Y-doped polar orthorhombic Hf0.5Zr0.5O2 (Pca2₁) with Y on 12.5% of cation sites and charge-compensating vacancies on 3.12% of O sites, (111) thin film under -2% epitaxial strain, equal biaxial, one Hf14Zr14Y4O62 SQS supercell, single-domain, Cartesian 1 along the longest lattice vector of the polar cell, 3 along +P with fluorite as the zero of polarization
functional: r2SCAN+rVV10
remark: not checked against measurements
piezoelectric constant e33: -1.08 C m⁻²
piezoelectric constant e31: -0.18 C m⁻²
piezoelectric constant e32: -1.14 C m⁻²
piezoelectric constant e15: 0.17 C m⁻²
piezoelectric constant e24: 0.72 C m⁻²